Calculated properties

compound, symmetry, case, theory, remark, result
MoCoP, Pnma, "(100) facet, 8.6 Å thick film", HISS, -, electronic DOS in a window of about ±0.2 eV centered on the Fermi energy 0.427 states/eV per atom
θ-CuGa2, P4/mmm, "(001) surface, 5.8 Å film", DFT (PBEsol), -, electronic DOS in a window of about ±0.2 eV centered on the Fermi energy 0.490 states/eV per atom
Ca3Au2AgIn3, P-62m, "(10-10) facet, 20.5 Å thick film", DFT (PBEsol), doubtful, electronic DOS in a window of about ±0.2 eV centered on the Fermi energy 0.479 states/eV per atom
Nb4AlGeC2, P-6m2, "(11-20) facet, 7.9 Å thick film", vdW-DF3-opt2, -, electronic DOS in a window of about ±0.2 eV centered on the Fermi energy 0.637 states/eV per atom
Ti2Fe3Pt4, C2/m, "(001) facet, 15.3 Å thick film", BEEF-vdW, doubtful, electronic DOS in a window of about ±0.2 eV centered on the Fermi energy 0.867 states/eV per atom; spin polarisation of the electronic states near the Fermi level -26.27 %; max. atomic spin moment ms 2.946 μB
ScAg4, I4/m, "(110) facet, 13.8 Å thick film", AM05, -, electronic DOS in a window of about ±0.2 eV centered on the Fermi energy 0.555 states/eV per atom
TiVMoCo, P4mm, -, OFR2, -, electronic DOS in a window of about ±0.2 eV centered on the Fermi energy 0.924 states/eV per atom; average electron speed at the Fermi level 2.168 10⁵ m/s
Ti4In, -, "(010) film, about 8 Å thick ({001} on the underlying tetragonal axes), with Al for the outermost In", r2SCAN meta-GGA, -, electronic DOS in a window of about ±0.2 eV centered on the Fermi energy 0.852 states/eV per atom; spin polarisation of the electronic states near the Fermi level 35.63 %; max. atomic spin moment ms 1.355 μB